First-principles data

PBEsol run on As substituting for Si at the coincidence interface of tetragonal MoSi2(110) with Ta-terminated WC-type TaN(0001), one solute atom per 0.71 nm², matched at 4:9 surface cells, rotated by 0.1°, TaN strained by 2.8% and 2.5% (remark: the same calculation in r2SCAN missed its lab check; an idealized interface, with no sites tried inside the TaN; the conductor would break within itself first) finished: Rice-Wang change in work of separation per solute atom, solute on the TaN fracture surface (negative if embrittling) = -1.83 eV
PBEsol run on O at the Σ13 (510) symmetric tilt grain boundary about [001] in fcc Cu, A = 0.98 nm² per solute (remark: only its sign in r2SCAN was checked against measurements) finished: Rice-Wang strengthening energy per solute atom (positive = strengthening, negative = embrittling), solute in its most stable site on either fracture surface = -1.07 eV